## In2GaSb2As [Imm2, no. 44]
PBE results
remark: doubtful: it includes the strain energy of another functional's geometry
formation enthalpy: -0.14 eV atom⁻¹

## TiSnSe4 [Pmn21, no. 31], freestanding sheet, 1L nanosheet
rev-vdW-DF2 results
remark: doubtful: it includes the strain energy of another functional's geometry
formation enthalpy: -0.60 eV atom⁻¹